Simulation summary

With ωB97M-V//ωB97X-D3(BJ), we obtain for the gas-phase dissociative electron attachment e⁻ + HfBr(NMe2)2 → HfBr(NMe2)⁻ + NMe2 (remark: not checked against measurements) a thermodynamic energy threshold E_thr at 0 K of 3.18 eV. With rev-vdW-DF2, we obtain for F-precovered Mo(321) (7.2 F per nm²) with adsorbed NH₂ (in-plane cell area 1.11 nm²) (remark: this method missed its lab check on clean surfaces) a formation energy referenced to gas-phase NH₃ and H₂ of -1.26 eV and an adsorption energy difference from the bare surface (positive if weaker) of 0.46 eV.